Simulation summary

r2SCAN+rVV10 predicts that the reaction Si-O-H* + ZrCl4 → Si-O-ZrCl3* + HCl (next cycle's ligand exchange; following O-H* + SiCl4 → O-SiCl3* + HCl and then O-SiCl3* + H2O → O-SiCl2(OH)* + HCl and then O-SiCl2(OH)* + H2O → O-SiCl(OH)2* + HCl and then O-SiCl(OH)2* + H2O → O-Si(OH)3* + HCl; the grafted Si is bonded to one O of the surface) on α-cristobalite SiO2(101) with 4.9 single silanols per nm² (1.63 nm² cell) (remark: this method missed its lab check on barriers) has an activation barrier (from the adsorbed state) of 0.87 eV, a transition-state energy (relative to the separated reactants) of -0.59 eV, a reverse barrier (from the adsorbed products) of 0.33 eV and an overall barrier (largest rise from any state to a later one, desorption included) of 0.91 eV. RPBE on rescaled r2SCAN geometries predicts that a freestanding 0.62 nm thick membrane with (110) surface orientation, made of CoSi (space group P2_13, no. 198) (12 atomic layers, Si-terminated on both faces and cut 0.58 Å above the next Co/Si layer, ordered Cl adlayer of 3.7 atoms/nm² on the top face, 300 K, current along [001]) (remark: not checked against measurements; functionals differ widely on its moments) has a ballistic conductance per width (Fermi level shifted by -0.2 eV) of 2.21 G₀/nm, a ballistic conductance per width (Fermi level shifted by -0.1 eV) of 2.63 G₀/nm, a ballistic conductance per width (Fermi level shifted by +0.1 eV) of 2.46 G₀/nm and a ballistic conductance per width (Fermi level shifted by +0.2 eV) of 2.26 G₀/nm. HSE06 hybrid DFT predicts that a F substitutional on O in quartz-type GeO2 (net magnetization 1 μB (q = 0), 0 μB (q = -1), metastable geometry for q = 0) (remark: one charge is never the lowest (negative U); it has rearranged away from the named sites; such values missed their lab check) has a relaxation energy (charge 0, from the geometry of charge -1) of 2.31 eV and a relaxation energy (charge -1, from the geometry of charge 0) of 2.22 eV. r2SCAN-D4/SMD//B3LYP-D4 predicts that the aqueous cleavage of the Nb-N bond of NbO(OH)2-NHNbO(OH)2 (a cluster model of the oxidised surface of a nitride of Nb) by HF with H3O⁺ (3 further explicit waters, etchant at 1 mol/L, its parts already together, a path on which the metal first binds the new group) (remark: this method missed its lab check; the metal has fewer neighbors than in many solids, so may react far more easily than its film; the metal may hold too few waters; ωB97M-V's barriers on metals are below measured ones; forms with a further bridge, which can be much lower, were left out) has a Gibbs energy barrier at 25 °C (largest rise from the reactants or any minimum reached first) of 31.7 kJ/mol and a log10 of the Eyring rate per bond in s⁻¹ (25 °C, 1 mol/L of preassociated etchant) of 7.2. RPBE//rev-vdW-DF2 gives the unimolecular surface reaction Me-amd* → CH3NC(CH3)NCH2* + H* on Al/Ru-terminated RuAl(110) (Me-amd: N,N'-dimethylacetamidinate) an activation barrier from the adsorbed reactant of 0.78 eV. ωB97X-D3(BJ) gives the product complex of the gas-phase ligand exchange SiH(CH3)2(N(CH3)2) + Al(CH3)3 → Si(CH3)3(N(CH3)2) + AlH(CH3)2 (spin multiplicity 1) a Al-H distance (bond that the reaction forms) of 1.61 Å and a Al-H Mayer bond order (bond that the reaction forms) of 0.92. r2SCAN+rVV10 predicts that a shorted capacitor of polar (Pca21) Hf0.5Zr0.5O2 (001) on Ti-ended TiN(111) and under Ta(110) (8 cation planes thick, ordered alloy, rock-salt TiN and bcc Ta strained to fit the film, abrupt single-domain model, polarization counted from cubic fluorite, polarized away from the top interface, at the interface that the polarization points toward) (remark: not checked against measurements; the film became distorted at an interface; the film reconstructed here) has a distance from the film's outermost cations to the electrode's first plane of 2.63 Å, a buckling of the electrode's first plane of 0.19 Å, a Bader charge of the nearer half of the electrode of 5.92 e/nm², a mean Bader charge of the film's outermost O of -1.42 e and a greatest height of the film's O beyond its outermost cations of 1.54 Å. rev-vdW-DF2 predicts that the band of the symmetric Ga-C stretch of CH2 bonded to C and Ga (2 modes per cell) at the reacting site after the step O-H* + GaEt3 → O-GaEt2* + C2H6 on hydroxylated (-111) face of monoclinic-phase HfO2 with singly coordinated OH at 2.3 nm⁻² and bridging OH at 2.3 nm⁻² (simulation cell of 1.3 nm²) (remark: the product may have lower forms) has a mean length of the stretching bonds of 1.994 Å. DFT (PBEsol) predicts that diffusion of the pair of substitutional Ag and a vacancy on Si sites along the (112)[1-10] symmetric tilt grain boundary in C11b WSi2 (remark: not checked against measurements; may depend on the cell's width) has a migration barrier (along [1-10]) of 2.18 eV, a migration barrier in the easiest direction minus the bulk's of 1.44 eV and a migration barrier in the easiest direction minus the bulk's, plus the segregation energy of -1.12 eV. r2SCAN meta-GGA predicts that vacancy-mediated Co diffusion in Ag (space group Fm-3m, no. 225) (substituting for Ag, as a complex with a vacant Ag site) (remark: not checked against measurements) has a migration barrier (in all three dimensions) of 0.67 eV, a top of the highest hop in which the guest moves (above the lowest guest-vacancy pair) of 0.67 eV and a solute-vacancy binding energy (positive if they attract) of 0.00 eV. vdW-DF2 predicts that NbCl5 on clean CoSi2(111) with a Si-Co-Si trilayer termination (non-dissociative adsorption, θ = 0.91 nm⁻²) (remark: partly dissociated, with a bond stretched by over 18%; at best metastable, as a reacted form is lower in r2SCAN+rVV10) has a shortest bond from adsorbate Nb to surface Co of 2.85 Å. DFT (PBEsol) predicts that the band of the symmetric Ta-Cl stretch of Cl bonded to Ir and Ta (one mode per cell) at the reacting site after the step TaCl5 → TaCl4* + Cl* on bare Ir(111) (1.0 nm² cell) (remark: the product may have lower forms) has a mean length of the stretching bonds of 2.412 Å. r2SCAN+rVV10 gives the band of the bend of CH bonded to two C and Ru (mixed with the C-C stretch of CH bonded to two C and Ru; the highest in wavenumber of 4 such; 2 modes per cell) at the reacting site after the step N-H* + RuCp2 → N-Ru(C5H5)* + CpH on β-Si3N4(0001) functionalized with NH2 at 6.0/nm² and NH at 6.0/nm² (simulation cell of 1.5 nm²) (remark: not checked against measurements; the product may have lower forms) an infrared intensity (per cell, field normal to the surface) of 0.7 km/mol. optB88-vdW//rev-vdW-DF2 predicts that the reaction Hf(MeCp)2(NH)* → Hf(MeCp)(NH)* + (MeCp)* on Hf/N-terminated HfN(100) (remark: this method puts whole depositions too far uphill; an adsorbate's ring lies on the surface, and has nearly left its metal) has a reaction energy (each species adsorbed separately) of -0.18 eV. one-shot HSE06 on r2SCAN+rVV10 orbitals and geometries gives a free-standing (100) film of body-centred-tetragonal AlN, space group P42/mnm, 6 cation layers thick (indexed with a = 5.3 Å, b = 5.3 Å, c = 3.1 Å, (2×1) slab, each surface with 3 adsorbed H2O per 33 Å²) (remark: the same calculation in r2SCAN+rVV10 missed its lab check) a surface energy (mean of both faces, relative to the crystal and free H2O at 0 K) of -1.62 J/m² and an energy change from the bare film (per H2O taken up, negative if favorable) of -2.233 eV. r2SCAN on r2SCAN+rVV10 geometries gives a vacuum-separated HfO2 (100) slab containing 6 cation planes and constructed from the non-centrosymmetric orthorhombic structure (space group Pca2_1) (Ps ∥ c, clean 1×2 surface supercell, 2 Sm_Hf and 1 V_O per 51 Å² cell, placed in the central layers) (remark: not checked against measurements; the doped film is only metastable; includes a rearrangement of a face) a solution energy (taking up bixbyite Sm2O3 and giving off monoclinic HfO2) of 0.806 eV per Sm and a magnitude of the change on doping in the vacuum-level step of 0.71 eV. r2SCAN meta-GGA gives a free-standing [100] nanowire (d = 1.28 nm) of AlTi (space group P4/mmm, no. 123) (4-atom-cell indexing, 32-atom axial period of stoichiometry Al16Ti16) (remark: this method missed its lab check on elements' work functions; magnetic here, unlike the bulk, perhaps spuriously) a work function of 3.80 eV. r2SCAN+rVV10 predicts that antipolar orthorhombic (Pbca) Hf0.25Zr0.75O2 with Si on 3.12% of the cation sites (stress-free, one quasi-random Zr24Hf7SiO64 cell) has an effective coordination number of Si of 4.7, a mean bond length of Si of 1.768 Å, an effective coordination number of Zr of 6.8, a mean bond length of Zr of 2.145 Å, an effective coordination number of Hf of 6.8 and a mean bond length of Hf of 2.137 Å. RPBE on rescaled r2SCAN geometries predicts that interstitial B in Ti2AlN (space group P63/mmc) (most stable site, B next to 3 Al and 6 Ti, B taken from α-rhombohedral B) (remark: not checked against measurements) has a solution energy (without zero-point energy) of 1.00 eV. B3LYP-D4/C-PCM gives the fourth transition state in the aqueous cleavage of the Ta-N bond of TaO(OH)2-NHTaO(OH)2 (a cluster model of the oxidised surface of a nitride of Ta) by HO2⁻ (keeping its O-O bond) (3 further explicit waters, etchant at 1 mol/L, a path on which the metal first binds the new group; at this point: Ta-N breaks) a Ta-N distance (bond to the leaving group) of 3.202 Å and a magnitude of the imaginary frequency of 66 cm-1. BEEF-vdW on rescaled rev-vdW-DF2 geometries predicts that atomic S on the Si-terminated C49-TiSi2(021) surface (axes a < c < b, 1.2 S atoms/nm², most stable site) (remark: the same calculation in rev-vdW-DF2 missed its lab check on pure metals; the real surface would probably be partly covered by its own adatoms) has an adsorption energy (S taken from gaseous H2S minus H2, negative if exothermic) of -1.79 eV. unimolecular rate theory on CCSD(T)//PBE0-D3(BJ) predicts that gaseous RhI3 (10 Pa mixed with 100 Pa of N2) (remark: the same calculation in ωB97M-V missed its lab check on main-group rates; the fastest channel needs a change of spin, so may be far slower; a large T1 diagnostic; the program warned about an electronic state; a ground state's spin is unsure) has a log10 of an upper bound on the total one-step unimolecular decomposition rate in s⁻¹ (100 °C) of -12.8, a log10 of an upper bound on the total one-step unimolecular decomposition rate in s⁻¹ (200 °C) of -7.7, a log10 of an upper bound on the total one-step unimolecular decomposition rate in s⁻¹ (300 °C) of -4.5 and a log10 of an upper bound on the total one-step unimolecular decomposition rate in s⁻¹ (400 °C) of -2.3. HSE06 hybrid DFT predicts that an O vacancy near the interface of SiO2 on relaxed Si0.75Ge0.25(001) (3.1 Å into the amorphous SiO2 from interface 1, at a site bonded to 2 Si) (remark: one site in one model; one charge is only metastable; not converged with the cell's size; this method missed its lab check; includes rebonding) has a mass-weighted displacement ΔQ between the charge states (+2/0) of 14.7 amu^½ Å. r2SCAN molecular dynamics predicts that the recoil ejection of O from the surface of initially clean Ru(0001) with 5.3 O atoms added per nm² (outermost O atom with 3 O-Ru bonds to the surface, recoil along the outward surface normal, 0.76 nm² cell, 0 K) (remark: this method missed its lab check on differences between elements' cohesive energies; from the kinematics of one elastic head-on hit from behind, so not a sputtering threshold) has a minimum He ion energy to give the threshold recoil of 8.61 eV, a minimum Ne ion energy to give the threshold recoil of 5.59 eV, a minimum Ar ion energy to give the threshold recoil of 6.75 eV, a minimum Kr ion energy to give the threshold recoil of 10.2 eV, a minimum Xe ion energy to give the threshold recoil of 14.2 eV and a minimum electron energy to give the threshold recoil of 38.7 keV. LAK + defect scattering theory predicts that one extra Y atom in YAl2 (space group Fd-3m, no. 227) (in an Al site, the original Al pushed off it) (remark: not checked against measurements; less reliable, as a host atom has left its site) has a residual resistivity in the dilute limit of 72.2 μΩ cm per at.%. r2SCAN + Landauer transport predicts that Si solute at the Σ9 (114)[1-10] STGB in bcc W (substitutional solute on the W site, 4.69 atoms nm⁻²) (remark: this method missed its lab check on pure metals' clean boundaries; may not be converged) has a specific resistance added to the clean boundary's of 0.95 fΩ m², a specific resistance of 2.27 fΩ m², a mean electron reflection probability of 66.4 % and a Landauer conductance per area of 0.2923 ×10¹⁵ S/m². HSE06 (partly with r2SCAN force constants) + T-matrix and Boltzmann transport predicts that an Y substitutional on Si in β-SiC (+1 charge state with 2 unpaired e⁻, excluding scattering by free carriers) (remark: the same calculation in r2SCAN missed its lab check on dopants that give free carriers; the defect's scattering is probably a little low; leaves out scattering by the defect's spin or reorientation; may not be converged in the phonon mesh; rough, as it's largely extrapolated to long waves; from a small supercell, whose images affect the defect strongly) has a lattice thermal conductivity at 300 K (1e21 defects/cm³) of 50.1 W/(m K). G0W0@ωB97X-D3(BJ)//ωB97X-D3(BJ) gives gaseous ZrCl3(O2CH) (name: trichloro(formato)zirconium) (remark: not checked against measurements) a binding energy of occupied level 13 (counted from the highest, with levels of like energy grouped) of 18.4 eV, a binding energy of occupied level 14 (counted from the highest, with levels of like energy grouped) of 21.6 eV, a binding energy of occupied level 15 (counted from the highest, with levels of like energy grouped) of 24.6 eV, a binding energy of occupied level 16 (counted from the highest, with levels of like energy grouped) of 31.9 eV, a binding energy of occupied level 17 (counted from the highest, with levels of like energy grouped) of 34.8 eV and a binding energy of occupied level 18 (counted from the highest, with levels of like energy grouped) of 39.2 eV. r2SCAN-D4//ωB97X-D3(BJ) predicts that a ligand-transfer intermediate in the gas-phase reaction TaH2Cl3 + BH3 → TaH3Cl2 + BH2Cl (singlet state, old and new bonds both present) (remark: not checked against measurements) has an enthalpy at 298 K relative to the separated reactants of -90.2 kJ/mol. r2SCAN+rVV10//rev-vdW-DF2 gives PF3 on Si-precovered (12.3 Si/nm²) Ru/Si-terminated CsCl-type RuSi(110) (A = 0.97 nm²) (remark: the same calculation in rev-vdW-DF2 missed its lab check on clean surfaces) an adsorption energy (negative if bound) of -0.75 eV and a change in adsorption energy from the clean surface (positive if weaker) of 1.14 eV. LAK on r2SCAN geometries predicts that a Ga atom (bonded to 4 O; 3.52 Å from the defect) at an O vacancy (charge 0; the missing O was bonded to 2 Ga and 2 Zn; nearest metals Zn at 2.1 Å, Ga at 2.2 Å, Ga at 2.2 Å, Zn at 2.3 Å and Ga at 3.5 Å) in amorphous gallium zinc oxide with an atomic Ga:Zn ratio of 2:1 (remark: such values missed their lab check; a learned potential made the glass) has a quadrupole coupling C_Q of ⁷¹Ga of 7.4 MHz. LAK on r2SCAN geometries predicts that Zn2SnO4 (P4122) with Ta on 12.5% of the Sn sites (1.5×10²¹ cm⁻³) (periodic array of neutral dopants, at the undoped r2SCAN lattice, no spin-orbit coupling) (remark: not checked against measurements) has a Fermi level above the conduction band edge (undoped host with as many electrons in rigid bands) of 1.361 eV and a density of states at the Fermi level (undoped host with as many electrons in rigid bands) of 2.2e+21 per eV per cm³.